First-principles data

Formula & Symmetry & Case & Method & Remark & Result \\
\hline
gas-phase dissociative electron attachment e⁻ + MoCpCl → MoCp⁻ + Cl & - & - & PBE0-D3(BJ)//ωB97X-D3(BJ) & not checked against measurements & 0 K thermochemical limit for the reaction 4.31 eV \\
isolated Sn⁰–La⁰ atom pair & - & lowest electronic state identified & scalar-relativistic r2SCAN & - & energy gap between the two lowest electronic configurations found at 0.35 Å 0.77 eV; energy gap between the two lowest electronic configurations found at 0.6 Å 0.17 eV; energy gap between the two lowest electronic configurations found at 0.7 Å 0.12 eV; energy gap between the two lowest electronic configurations found at 0.8 Å 0.40 eV; energy gap between the two lowest electronic configurations found at 0.9 Å 0.09 eV; energy gap between the two lowest electronic configurations found at 1 Å 0.12 eV \\
silicon oxycarbide (amorphous, 9 at% C, 0 at% H, model formula Si42C10O64) & - & reaction Si-C + NH3 → Si-NH2 + H-C of one molecule with one Si-C bond, averaged over 3 representative bonds & r2SCAN on r2SCAN+rVV10 geometries & the same calculation in r2SCAN+rVV10 missed its lab check on reaction energies; the glass is a bond-switching model & reaction energy ΔE referenced to the isolated molecule and the bare glass, negative if favorable 1.20 eV \\
HfO2:Al (Pca2₁, 6.25% cation-site substitution, 1.56% of O sites vacant for charge balance) & - & zero stress, one Hf30Al2O63 special quasirandom structure (SQS) & HSE06 & not checked against measurements & mean electronic dielectric constant 4.33 \\
Al-doped rutile TiO2 with 2 Al replacing Ti and 1 O vacancy per 16 formula units & - & lowest arrangement found, (100) film at -2% biaxial strain, space group Cm, the ideal rutile cell's axes, single domain at 0 K and fixed strain & r2SCAN+rVV10 with PBEsol's Born charges and ε∞ & this method missed its lab check; the rutile cell can't hold a distortion that may lower it; undoped rutile TiO2 comes out much too soft & smallest principal component of the static permittivity tensor 51.6; intermediate principal static dielectric constant 92.2; maximum static dielectric eigenvalue ε_max 166 \\
dissociation step *CH2C(O)CHCCHC → *CCHCCHCO + *CH2 on the (111) facet of Ir & - & - & harmonic transition-state theory on optB88-vdW//rev-vdW-DF2 & the same calculation in rev-vdW-DF2 missed its lab check on barriers & log10 of the forward rate constant in s⁻¹ at 200 °C 1.1; log10 of the forward rate constant in s⁻¹ at 300 °C 3.4; log10 of the forward rate constant in s⁻¹ at 400 °C 4.9; log10 of the reverse reaction rate per site in s⁻¹ at unit coverages and 300 °C 3.4 \\
the reaction SiCl3F* → SiCl2F* + Cl* on Si-terminated PtSi(011) (axes b < a < c) & - & - & harmonic transition-state theory on rev-vdW-DF2 & this method missed its lab check on barriers & log10 of the forward rate constant in s⁻¹ at 200 °C 7.8; log10 of the forward rate constant in s⁻¹ at 300 °C 8.6; log10 of the forward rate constant in s⁻¹ at 400 °C 9.1; log10 of the reverse reaction rate per site in s⁻¹ at unit coverages and 300 °C -3.4; log10 of the reaction probability per gas-surface collision at 300 °C -4.6 \\
F atom loss from gaseous OF2 to form OF & - & - & r2SCAN-D4//ωB97X-D3(BJ) & not checked against measurements & BDE(0 K) 1.70 eV \\
Ta on Zr's site beside an adatom of H in free-standing monolayer 1T-ZrS2 & - & - & rev-vdW-DF2 & not checked against measurements & formation energy when neutral (from bcc Ta, H2 gas and hcp Zr) 2.68 eV \\
rutile GeO2 & P42/mnm & Mo on Ge's site & DD-RSH-CAM & - & maximum stable charge state, q_max 2 e; lowest thermodynamically stable charge state -1 e \\
F loss from adsorbed Mo(NH3)F2 to give Mo(NH3)F* and F* on β-Mo2N(001) with Mo/N termination & - & - & rev-vdW-DF2 & this method puts whole depositions too far uphill & surface reaction energy ΔE, each adsorbate in its own cell 0.62 eV \\
amorphous SiO2 with a surface OH density of 4.1 nm⁻² & - & C atom (bonded to H and 2 C; one of 4 alike) of intact adsorbed MgCp2, adsorbate coverage of 0.69 per nm² & HSE06 ΔSCF on r2SCAN+rVV10 geometries & not checked against measurements; one small patch, and a learned potential made the glass; the surface is metastable, as it has a lower form; partly dissociated, with a bond stretched by over 18% & C 1s XPS chemical shift vs. C bonded to H, 2 C and Mg in gaseous Cp2Mg -1.27 eV \\
splitting of SiH3SiH2SiH2* into SiH2SiH2* and SiH3* on the CoSi2(111) surface with silicon as the outermost layer & - & - & rev-vdW-DF2 & not checked against measurements; a pose with a barely broken bond is lower; a bond is so stretched that an adsorbate may be little more than its pieces & surface reaction energy ΔE, each adsorbate in its own cell -1.35 eV \\
the bcc Mo(110) / 3 atomic planes of Ta-terminated rock-salt TaN(111) / bcc W(110) junction & - & listed from the bottom up, matched at 6:5:6 surface cells, strained by up to 1.1%, each crystal's close-packed rows turned from the last one's by 19° then 19° & r2SCAN + Landauer transport & this method missed its lab check on sharp joins of pure metals; an idealized interface & ASR (area-specific resistance) 2.10 fΩ m²; ⟨R⟩ for electrons impinging from the bottom Mo lead 72.8 %; average probability that an electron coming from the upper W is reflected 61.3 %; Landauer conductance per unit area 0.3195 ×10¹⁵ S/m² \\
bare C54 TiSi2(001) surface & - & reaction MoCl5 → MoCl5* (between the inhibitors) at a full inhibitor layer of butylphosphonic acid (bound by BuPO3H2 → PC4H10O3* + H*; 3.8 per nm²), supercell area 1.57 nm², p_gas = 10 Pa & transition-state theory on rev-vdW-DF2//r2SCAN+rVV10 & not checked against measurements; each molecule is taken to wait as the bound ion; from a constrained structure, not a true saddle; the adsorbed precursor is ionized, so this holds only at about one per cell; the product can fall back, so it assumes a further step that takes 1 s; the slab has a lower form; the top may be a constrained point on the way into the layer; with estimated vibrations & log₁₀ of the net reaction rate per surface site (s⁻¹) at 250 °C, side reactions ignored -5.6; log₁₀ of the net reaction rate per surface site (s⁻¹) at 400 °C, side reactions ignored -6.3; log₁₀ of the net reaction rate per surface site (s⁻¹) at 550 °C, side reactions ignored -8.0 \\
amorphous InGaZnO4 of low density (4.75 g/cm³) & - & In atom (bonded to 5 O and 1 H; to 6 O without the defect; 1.88 Å from the defect) at an O vacancy holding two H (charge 0; as two H on metals; the missing O was bonded to 1 In and 3 Zn; nearest metals Zn at 1.9 Å, In at 2.0 Å, Zn at 2.1 Å, Zn at 2.9 Å and Zn at 3.1 Å) & LAK on r2SCAN geometries & such values missed their lab check, which had only other elements; a learned potential made the glass & C_Q (e²qQ/h) of ¹¹⁵In -147 MHz \\
θ-aluminium oxide & C2/m & aluminum–oxygen divacancy (Vac_Al–Vac_O), charge 0, spin 1/2, on the Al site with 4 O at a mean 1.77 Å and the O site with 3 Al at a mean 1.83 Å, about Cs symmetry, nucleus: Al with 4 O at 1.73 to 1.80 Å, 3.21 Å from the atom with the most spin & HSE06 & the isotropic part lacks core polarization & isotropic component of the aluminum-27 hyperfine interaction -0.40 MHz; axial part b of the aluminum-27 hyperfine interaction (A∥ = A_iso + 2b) 0.59 MHz \\
superlattice of alternating rutile TiO2 and SnO2 layers in the (001) orientation & - & 7 and 1 cation planes in turn, stress-free, space group Pmna, the ideal rutile cell's axes a ≤ b, single domain at 0 K and fixed strain & r2SCAN+rVV10 with PBEsol's Born charges and ε∞ & this method missed its lab check; undoped rutile TiO2 comes out much too soft & ε_r (E ⊥ layers, between ±1 MV/cm) 178; ΔP_⊥ at an out-of-plane field of 1 MV/cm 15.66 μC/cm²; dielectric energy density under a field of 1 MV/cm applied normal to the layers 7.26 J/cm³ \\
bixbyite In2O3 & Ia-3 & interstitial O, charge -1, spin 1/2, about C1 symmetry, nucleus: In with 6 O at 2.14 to 2.23 Å, 3.64 Å from the atom with the most spin & PBEsol on HSE06 geometries & this charge is never the stable one; the isotropic part lacks core polarization & isotropic hyperfine coupling constant a_iso for ¹¹⁵In -46.1 MHz; ¹¹⁵In anisotropic HF coupling A_aniso (A∥ = A_iso + 2A_aniso) 1.68 MHz \\
aluminium & Fm-3m & substitutional V on the Al site at the (111) intrinsic stacking fault & PBEsol on r2SCAN geometries & not checked against measurements; the reference site may not be converged; this method finds another magnetic state & E_seg at the site nearest the fault plane, negative for binding 0.018 eV; segregation energy at the lowest-energy site near the fault (negative = bound) -0.033 eV \\
elementary step SiBr2Cl* + * → SiBr2* + Cl* on Mo3Si(110) with Si termination & - & - & r2SCAN+rVV10//rev-vdW-DF2 & not checked against measurements & surface reaction energy ΔE, each adsorbate in its own cell 0.15 eV \\
gas-phase dissociative electron attachment e⁻ + OsCp → Os + Cp⁻ & - & - & PBE0-D3(BJ)//ωB97X-D3(BJ) & not checked against measurements; a structure keeps a stray imaginary mode & 0 K thermochemical limit for the reaction 1.74 eV \\
gaseous WCl5(OEt)⁺ & - & doublet, cation of: pentachloro(ethoxo)tungsten & ωB97X-D3(BJ) & the ion is at best metastable & shortest center-to-ligand W-Cl distance 2.206 Å; center-to-ligand d_max(W–Cl) 2.450 Å; internuclear separation R(W–O) 1.779 Å; smallest angle between two W–Cl bonds at the same W atom 62 degrees; largest angle subtended at W by two Cl atoms 157 degrees; Cl-W-O bond angle (min.) 84 degrees \\
gas-phase dissociation AsMe2(NHMe) → AsMe2 + NHMe & - & - & ωB97M-V//ωB97X-D3(BJ) & not checked against measurements & BDE(0 K) 2.65 eV \\
clean platinum (111) surface & - & ordered monolayer of the thiol C11H24S (R-SH → RS* + ½ H2, R = undecyl) & BEEF-vdW on rev-vdW-DF2 geometries & this kind of calculation missed its lab check & coverage Γ of lowest E per molecule (tested at 3.75, 4.28 and 5) 3.75 molecules/nm² \\
gaseous MoCp2Cl & - & name: chlorobis(cyclopentadienyl)molybdenum & ωB97M-V without VV10//ωB97X-D3(BJ) & - & magnitude of the dipole moment 4.35 D \\
reaction C2H6* → 2 CH3* on Ni-terminated δ-Ni2Si(100) (axes b < a < c) & - & - & harmonic transition-state theory on rev-vdW-DF2 & this method missed its lab check on barriers & log10 of the forward rate constant in s⁻¹ at 200 °C -6.8; log10 of the forward rate constant in s⁻¹ at 300 °C -3.5; log10 of the forward rate constant in s⁻¹ at 400 °C -1.2; log10 of the reverse reaction rate per site in s⁻¹ at unit coverages and 300 °C -0.9; log10 of the reaction probability per gas-surface collision at 300 °C -15.1 \\
amorphous In-Ga-Zn-O (In:Ga:Zn = 1:1:2) & - & In atom (neighbours O at 2.05, 2.14, 2.19, 2.22, 2.25 and 2.36 Å; nearest metal Zn at 3.01 Å; 2.95 Å from the defect) at interstitial H (charge +1; as a hydroxyl; nearest metals Zn at 2.4 Å, Zn at 2.6 Å, Zn at 2.9 Å, In at 2.9 Å and In at 3.4 Å) & HSE06 on r2SCAN geometries & such values missed their lab check, which had only other elements; a learned potential made the glass & C_Q (e²qQ/h) of ¹¹⁵In -230 MHz; EFG asymmetry parameter η 0.59 \\
amorphous oxide of In and Ga in the atomic ratio 2:1 & - & In atom (bonded to 6 O at 2.05 to 2.59 Å), quenched, defect-free, sample ID 2 & r2SCAN with semicore states & such values missed their lab check, which had only other elements; a learned potential made the glass & C_Q (e²qQ/h) of ¹¹⁵In -206 MHz \\
K_i in a-C:H with 36 at.% H & - & total charge +1, E_F halfway between the band edges, sample mean over cells with the metal at each cell's lowest-energy site & HSE06 on r2SCAN geometries & not checked against measurements; the glass is a bond-switching model; the glass settled further in some cells & solution energy relative to a free potassium atom -0.96 eV \\
Co(0001) fully covered with fcc-site H & - & surface Co atom (bonded to 3 H and 9 Co; level with the surface's top heavy atom; one of 16 alike) & r2SCAN+rVV10 & - & interatomic distance between bonded Co and H atoms 1.70 Å; min. Co-Co bond distance 2.44 Å; d_max(Co–Co) 2.46 Å \\
the gas-phase protolysis In(CH3)3 + CH3OH → In(CH3O)(CH3)2 + CH4 & - & - & r2SCAN-D4//ωB97X-D3(BJ) & - & reaction enthalpy ΔH_r (298 K) -78.9 kJ mol⁻¹ \\